## In8MgSe7 [Cm], middle pair
r2SCAN+SOC results
remark: doubtful: it includes the strain energy of another functional's geometry
pair interaction energy (negative = attractive): -0.559 eV

## W4Sn2TeS7Se4 [P1, #1], distant dopant pair
SOGGA11 results
remark: doubtful: it includes the strain energy of another functional's geometry
pair interaction energy (negative = attractive): 0.143 eV

## Ag9Cu9Al16In2 [Cm, #8], distant dopant pair
r2SCAN+rVV10 results
remark: doubtful: it includes the strain energy of another functional's geometry
pair interaction energy (negative = attractive): -0.137 eV

## Sc8Se7N [Fmmm, #69], closely spaced impurity pair
r²SCAN results
remark: doubtful
pair interaction energy (negative = attractive): -0.034 eV

## Gd6AsO8 [Cm, #8], closely spaced impurity pair
HSE results
remark: doubtful: it includes the strain energy of another functional's geometry
pair interaction energy (negative = attractive): -7.880 eV

## Ru8PtRh3 [P-1, #2], middle dopant pair
TM results
remark: doubtful: it includes the strain energy of another functional's geometry
pair interaction energy (negative = attractive): -0.007 eV

## Sc13Ag13S2O24 [R-3], middle pair
r2SCAN+SOC results
remark: doubtful: it includes the strain energy of another functional's geometry
pair interaction energy (negative = attractive): 1.730 eV

## Mg6Cd15Sb2Te19 [Cm, #8], closely spaced impurity pair
HSE results
remark: doubtful: it includes the strain energy of another functional's geometry
pair interaction energy (negative = attractive): -0.819 eV

## Nb8MoRh7 [I4mm], middle pair
HISS results
remark: doubtful: it includes the strain energy of another functional's geometry
pair interaction energy (negative = attractive): -0.300 eV

## Sr2NiPt5Ga8 [Cm], middle pair
GGA-PBEsol results
remark: doubtful: the reference from which the result counts may be unsound
pair interaction energy (negative = attractive): -0.246 eV

## BaNb6AgO9 [Cm, #8], closely spaced impurity pair
HSE results
remark: doubtful: it includes the strain energy of another functional's geometry
pair interaction energy (negative = attractive): -1.084 eV

## CdMo11Ir4 [Immm], close pair
GGA-PBEsol results
remark: doubtful
pair interaction energy (negative = attractive): -0.682 eV

## VIn7Se8 [Cm, #8], distant dopant pair
PET-OMat-S+D3(BJ) (machine-learned potential) results
remark: doubtful: it relaxed to a cell whose proportions differ from the given one's by over 8%
pair interaction energy (negative = attractive): -0.310 eV

## La6Ag6BiSb5 [P321, #150], middle dopant pair
SG4 results
remark: doubtful: it includes the strain energy of another functional's geometry
pair interaction energy (negative = attractive): -0.013 eV

## Ti2Fe2Co7Au [Cm, #8], closely spaced impurity pair
PET-OMat-S (machine-learned potential) results
pair interaction energy (negative = attractive): 0.045 eV

## PdSi7O16 [P1], middle pair
r²SCAN results
remark: doubtful: the cells may differ in a second way, such as a distortion that only some of them made, so their differences needn't come from the stated change
pair interaction energy (negative = attractive): 0.069 eV